First-principles data

rhombohedral iron nickel hafnium oxide FeNiHf₂O₆ (space group R3, rhombohedral) by SCAN+rVV10 => ΔEf -2.82 eV/atom
rhombohedral As₄Se₃ (space group R3̄m, rhombohedral) by rev-vdW-DF2 => ΔEf -0.09 eV/atom
tetragonal Ca₄PS₂Cl (space group I4/mmm, tetragonal) by PET-OMAD-S (machine-learned potential) => ΔEf -1.96 eV/atom
cubic BaMgLaTaO₆ (space group F4̄3m, cubic) by r2SCAN => ΔEf -3.38 eV/atom